monoclinic PdTaTe4 (#8) (on the lattice of VPdTe4) was studied in r2SCAN+rVV10, where its mean distance to the nearest neighbour equals 2.696 Å and its mean distance from the Ta site to its 6 nearest neighbours equals 2.784 Å.

LiTiPtGa (F-43m) (on the lattice of LiZrPtGa) was studied in DFT-HSE06, where its mean distance to the nearest neighbour equals 2.727 Å and its mean distance from the Ti site to its 8 nearest neighbours equals 2.727 Å.

hexagonal Ni4BaO7 (#176) (on the lattice of BaFe4O7) was studied in DFT-r2SCAN (remark: doubtful), where its mean distance to the nearest neighbour equals 2.013 Å and its mean distance from the Ni site to its first shell of neighbours equals 1.948 Å.

rhombohedral Pd4MgO8 (#166) (+3.6% shear strain between [11-20] and [1-100]) was studied in DFT-r2SCAN, where its mean distance to the nearest neighbour equals 1.994 Å, its shortest distance from Mg to its first shell of neighbours equals 1.923 Å and its longest distance from Mg to its first shell of neighbours equals 2.257 Å.